Computed values

Task: estimate the r2SCAN meta-GGA result for Zr at the Σ7 (321)/[-111] symmetric tilt GB in bcc Mo (substituting for Mo 3.6 Å from the boundary plane, one solute atom per 0.93 nm²) (remark: this method missed its lab check).
Answer: segregation energy relative to a substitutional site in bulk Mo (negative = favorable segregation) 0.00 eV

Task: estimate the HSE06 hybrid DFT result for interstitial K in alpha-quartz SiO2 [P3221] (net spin 1 μB at charge 0 and 0 μB at charge -1, in a metastable form at charge 0) (remark: one charge is never the lowest (negative U); from an extrapolated curve; such barriers missed their lab check, and real ones can be far lower).
Answer: classical barrier to hole trapping by the defect in charge state -1, from configuration-coordinate curves 1.63 eV

Q: What does LC-ωPBE-D3(BJ)/SMD//B3LYP-D4 with no outer waters give for the aqueous equilibrium [Sr(H2O)9]²⁺ + NH2OH ⇌ [Sr(NH2OH)(H2O)7]²⁺ + 2 H2O (ligand, in any protonation state: hydroxylamine) (remark: the same calculation in ωB97M-V/SMD missed its lab check; the method's mean absolute error on like measurements is 8.8 log units)?
A: The log10 of the complex formation constant at 25 °C is 0.8.

Q: What does optB88-vdW//rev-vdW-DF2 give for the reaction H2O* + O* → 2 OH* on Al-terminated RuAl(100) precovered with 20.5 O per nm² (1.07 nm² cell) (remark: not checked against measurements; the surface itself rearranges; an adsorbed state may be short-lived; the layer rearranges into a higher form than its reference, and a lower one may exist; the layer has a lower arrangement that the search missed; may include a further rebuilding of the surface)?
A: The reaction energy at infinite separation of the adsorbed species is -2.68 eV.

Task: estimate the PBE0-D3(BJ)//ωB97X-D3(BJ) result for the gas-phase ion-pair formation e⁻ + HfF4(NMe3) → HfF4⁻ + NMe3⁺ + e⁻ (remark: not checked against measurements).
Answer: thermodynamic threshold energy at 0 K 8.29 eV

Task: estimate the r2SCAN+rVV10 result for single Co atom on freestanding pristine monolayer 1T-PtS2 (where it lands).
Answer: electrons lost by Co according to Bader charge analysis 0.66 e, shortest Co-S distance 2.29 angstrom and shortest Co-Pt distance 2.61 angstrom

Task: estimate the HSE06-D3(BJ)//r2SCAN+rVV10 result for the reaction O-H* + Ru(EtCp)2 → O-Ru(EtCp)* + EtCpH (Ru(EtCp)2 = bis(ethylcyclopentadienyl)ruthenium) at a full inhibitor layer of butylphosphonic acid (bound by BuPO3H2 + OH* → PC4H10O3* + H2O; 3.3 per nm²), less one molecule per cell, on amorphous HfO2 with 6.7 OH per nm² (1.19 nm² cell) (remark: not checked against measurements; an unconfirmed saddle; one patch of a glass that a learned potential made).
Answer: energy of the transition state with respect to the separated reactants 0.85 eV, energy barrier with respect to the adsorbed state 2.21 eV and ΔETS, inhibited minus uninhibited surface, each at its best site 0.12 eV

Q: What does r2SCAN with HSE06 band edges + a polaron self-interaction correction give for scandium at the zirconium position (Sc(Zr)) in zircon (ZrSiO4) (remark: less sure for a partly filled d or f shell; a charge may not be stable; the host's gap may be too narrow; this method missed its lab check)?
A: The acceptor ionization energy (0/-) is 0.88 eV and the charge-state transition level (0/-) under the CBM is 5.56 eV.

Q: What does RPBE//r2SCAN+rVV10 give for the reaction Cl(g) + H* → HCl(g) (abstraction by a radical) at a surface Si atom on Si(001) surface with a 2×1 surface unit cell and H termination (2.36 nm² cell) (remark: not checked against measurements; an electron probably moves on adsorption; other bonds change too; the surface has already gained unpaired spins)?
A: The precursor-state adsorption energy before reaction (negative = bound) is -1.28 eV.

Q: What does r2SCAN meta-GGA give for Mg solute atom at the [001] symmetric tilt Σ5 (310) grain boundary in face-centred cubic Cu (substituting for Cu 1.1 Å from the boundary plane, one solute atom per 0.81 nm²) (remark: this method missed its lab check)?
A: The segregation energy relative to a substitutional site in bulk Cu (negative = favorable segregation) is -0.06 eV.

Task: estimate the RPBE//rev-vdW-DF2 result for CH2CCC adsorbed on Ni/Si-terminated NiSi(111) precovered with 13.0 Si per nm² (1.16 nm² cell) (remark: the same calculation in rev-vdW-DF2 missed its lab check on clean surfaces; the surface itself rearranges).
Answer: formation energy ΔEf with respect to gaseous CH4 and H2 7.43 eV and ΔE_ads relative to the clean surface (positive = weaker adsorption) 1.06 eV

Q: What does r2SCAN meta-GGA give for a Ga atom (neighbours O at 1.91, 1.93, 2.05, 2.07 and 2.13 Å; H at 1.62 Å; nearest metal In at 2.97 Å; 1.62 Å from the defect) at an O vacancy holding one H (charge -1; as H on metal; the missing O was bonded to 3 In and 1 Ga; nearest metals In at 1.6 Å, In at 1.8 Å, In at 2.2 Å, Zn at 3.5 Å and Ga at 3.6 Å) in non-crystalline InGaZnO4 (remark: such values missed their lab check; a learned potential made the glass; metals trap two of the electrons, and in HSE06 such forms are almost never as stable as charge +1; the sign means little, as η is near 1)?
A: The ⁷¹Ga C_Q is 19.2 MHz and the asymmetry parameter of the nuclear quadrupole interaction is 0.97.

Q: What does HSE06 hybrid DFT give for Sn on Si's site next to a vacancy of Si in diamond cubic Si [Fd-3m] (net spin 1 μB at charge +1 and 2 μB at charge 0) (remark: it has rearranged away from the named sites; the spin is unsure; such energies were too low in their lab check)?
A: The vertical transition energy for radiative electron capture, initial charge state +1 is 0.90 eV, the vertical defect-to-conduction-band transition energy, initial charge 0 is 0.97 eV, the vertical photoluminescence energy for hole capture at charge 0 is 0.17 eV and the Franck-Condon photoionization energy for hole release from charge +1 is 0.24 eV.

Q: What does a collision-limit estimate on CCSD(T)//PBE0-D3(BJ) give for the gas-phase reaction AsH2(nPr) → AsH2 + nPr (remark: not checked against measurements)?
A: The log₁₀ of the upper-bound high-pressure-limit rate coefficient in s⁻¹ at 200 °C is -9.2, the log₁₀ of the upper-bound high-pressure-limit rate coefficient in s⁻¹ at 300 °C is -4.2 and the log₁₀ of the upper-bound high-pressure-limit rate coefficient in s⁻¹ at 400 °C is -0.8.

Task: estimate the PW6B95-D3(BJ)//ωB97X-D3(BJ) result for the gas-phase reaction SiCl3(CH2CH2CH3) + Si(OH)3(Si(OH)3) → Si(OH)3(SiCl2(CH2CH2CH3)) + SiCl(OH)3 (second reactant: a molecular model of an oxygen vacancy, which is an Si-Si bond; surface modeled: silica) (remark: not checked against measurements).
Answer: enthalpy change from reactants to products at 298 K -18.1 kJ mol⁻¹

Q: What does HSE06 on r2SCAN geometries give for an O atom (bonded to 1 In, 1 Ga and 1 Zn at 1.84 to 2.09 Å) in amorphous mixed oxide of indium, gallium and zinc in the atomic proportions 2:2:1 (defect-free, quenched sample 5) (remark: such values missed their lab check; a learned potential made the glass)?
A: The oxygen-17 quadrupolar coupling C_Q is 4.94 MHz.

Task: estimate the r2SCAN meta-GGA result for W-site Y in amorphous W2N (mean over sites) (remark: not checked against measurements; a learned potential made the glass; only 2 sites gave a value; sites were chosen for an easy hop of the host's atom).
Answer: activation barrier for a jump into an adjacent vacant W site 0.56 eV and difference in vacancy-mediated diffusion activation energy from W self-diffusion, taken as barrier difference less vacancy binding energy -2.64 eV

Q: What does DFT-LDA give for wurtzite GaN alloyed with Mg and Sn at 25% and 25% of the cation sites, respectively (stress-free, one quasi-random Ga24Mg12Sn12N48 cell, single domain) (remark: not checked against measurements; the gap is narrow, which makes responses unsure)?
A: The piezoelectric stress coefficient e33 is 1.26 C/m², the piezoelectric stress coefficient e31 is -0.57 C/m², the piezoelectric stress coefficient e15 is -0.39 C/m² and the effective e31 of a clamped film is -0.98 C/m².

Q: What does r2SCAN + transition-state theory with r2SCAN vibrations give for the Zr adatom on the mixed Al/Zr-terminated ZrAl(001) surface (CrB structure) (ideal cut) (remark: this method missed its lab check on pure metals' adatoms; its lowest form is Zr on Al's site plus Al adatom; may include the magnetism of the slab's underside; uses lower magnetic states in which it wasn't relaxed; this ideal face wouldn't be stable in equilibrium)?
A: The log10 of the surface-defect hopping diffusivity in cm²/s at 300 °C, parallel to [100] is -17.4.

Q: What does r2SCAN on HSE06 geometries give for fluorine at the oxygen position (F(O)) in HfZrO4 (HZO) [Pc] (polar orthorhombic phase, Hf and Zr in alternate (001) planes, charge 0, spin 1/2, on the O site with 1 Hf and 2 Zr at a mean 2.11 Å, about C1 symmetry, nucleus: Zr with 7 O at 2.07 to 2.22 Å, 3.33 Å from the atom with the most spin)?
A: The ∫(ρ↑ − ρ↓) dV over the atom's Voronoi cell is 0.107 electrons.

Q: What does r2SCAN meta-GGA give for Cl on Se's site next to N on Se's site in 2H-WSe2 [P63/mmc] (2H polytype, at the measured lattice, charge 0, atom: W with 1 N at 2.00 Å, 4 Se at 2.52 to 2.54 Å and 1 Cl at 2.54 Å, 2.0 Å from the defect)?
A: The W Bader charge q (ground state) is 1.36 e and the Bader charge difference Δq of W (defective minus pristine crystal) is 0.26 e.

Task: estimate the r2SCAN meta-GGA result for ScCu2 [I4/mmm] (remark: not checked against measurements).
Answer: Sc s-state weight in the summed PDOS at EF 7 %, Sc p contribution to the projected density of states at the Fermi level 5 %, Sc d-state weight in the summed PDOS at EF 48 %, Cu s-state weight in the summed PDOS at EF 7 %, Cu p contribution to the projected density of states at the Fermi level 23 % and Cu d-state weight in the summed PDOS at EF 10 %

Q: What does harmonic transition-state theory on optB88-vdW//rev-vdW-DF2 give for the reaction of adsorbed CH with adsorbed O to form adsorbed OH and adsorbed C on Ru(0001) (remark: the same calculation in rev-vdW-DF2 missed its lab check on barriers)?
A: The log10 of the forward rate constant in s⁻¹ at 200 °C, per site at unit coverages is -6.5, the log10 of the forward rate constant in s⁻¹ at 300 °C, per site at unit coverages is -3.0, the log10 of the forward rate constant in s⁻¹ at 400 °C, per site at unit coverages is -0.6 and the log10 of the reverse rate coefficient in s⁻¹ per surface site at 300 °C, for unit coverages of the reacting species is 3.8.

Task: estimate the CCSD(T)//ωB97X-D3(BJ) result for the gas-phase dissociative ionization e⁻ + Al(Me-amd) → Al + Me-amd⁺ (rearranged) + 2 e⁻ (Me-amd: N,N'-dimethylacetamidinato) (remark: not checked against measurements).
Answer: thermodynamic threshold energy at 0 K 12.65 eV